DFT results

* AlCo4Ti3 [P4/mmm, no. 123], Sn-for-Al substitution, 1 out of 4: GGA-PBEsol average DOS within approximately ±0.4 eV of the Fermi level 0.884 states/eV per atom, spin polarization near the Fermi level 16.78 %, total magnetization of the cell 10.95 μB, largest atomic spin magnetic moment 0.775 μB
* Al4NiCoIr2 [P4/mmm, no. 123], Au-for-Ni substitution, 1 out of 4: HSEsol average DOS within approximately ±0.4 eV of the Fermi level 0.206 states/eV per atom, spin polarization near the Fermi level 32.17 %, total magnetization of the cell 4.303 μB, largest atomic spin magnetic moment 1.426 μB